Calculations on substitutional calcium on the aluminum site (CaAl) in wurtzite AlN (P63mc) (charge 0, spin 1/2, about Cs symmetry, nucleus: Al with 4 N at 1.87 to 1.90 Å, 4.53 Å from the atom with the most spin, mean of 2 alike) with DD-PBE0 on HSE06 geometries yield a ²⁷Al quadrupolar coupling constant of -2.70 MHz and a site spin magnetisation (Voronoi-cell integration) of 0.005 electrons. With PBEsol on HSE06 geometries, we obtain for the complex formed by an oxygen vacancy and substitutional yttrium on the aluminum site (VO–YAl) in α-Al2O3 (R-3c) (charge +1, spin 1/2, about C1 symmetry, nucleus: Al with 5 O at 1.75 to 1.97 Å, 3.83 Å from the atom with the most spin) a ²⁷Al quadrupolar coupling constant of 5.60 MHz and a site spin magnetisation (Voronoi-cell integration) of 0.084 electrons.